First-principles data

individual ruthenium atom adsorbed on the (111) surface of gold under an equibiaxial compressive strain of 3% by r2SCAN+rVV10 → shortest distance to an Au atom at the most stable adsorption site 2.59 Å, vertical adatom height in the most favourable adsorption site, referenced to the clean surface's outermost atom 1.88 Å, net atomic charge from Bader analysis at the most stable site 0.47 e, adatom local spin magnetic moment, magnitude, by Hirshfeld analysis at the energetically most favourable site 2.80 Bohr magnetons